Calculated properties

optB86b-vdW run on TiW2O8 (space group P-3m1, trigonal) finished: density = 5.40 g/cm³, energy above competing phases = 89 meV/atom
SCAN run on ordered Ge0.5Si0.5S2 (space group I-4, tetragonal) finished: density = 2.74 g/cm³
r2SCAN run on HfTi2Sn (space group Cmcm, orthorhombic) finished: density = 8.46 g/cm³, energy above competing phases = -17 meV/atom, states at Fermi level = 0.36 per eV per atom
PBEsol run on Ti6Si2B (space group P-62m, hexagonal) finished: density = 4.58 g/cm³, energy above competing phases = -13 meV/atom, states at Fermi level = 0.58 per eV per atom
LDA run on B2 ZrZn finished: density = 7.51 g/cm³, energy above competing phases = -20 meV/atom, states at Fermi level = 0.21 per eV per atom
r2SCAN run on ScOsGe (space group P-62m, hexagonal) finished: density = 10.61 g/cm³, energy above competing phases = -60 meV/atom, cohesive energy = 6.04 eV/atom, states at Fermi level = 0.25 per eV per atom
r2SCAN run on ZrAu4 (space group Pnma, orthorhombic) finished: density = 16.16 g/cm³, energy above competing phases = -25 meV/atom, cohesive energy = 4.31 eV/atom, states at Fermi level = 0.36 per eV per atom
r2SCAN run on Ti8C7 (space group Fm-3m, cubic) finished: density = 4.80 g/cm³, energy above competing phases = 29 meV/atom, cohesive energy = 7.01 eV/atom, states at Fermi level = 0.11 per eV per atom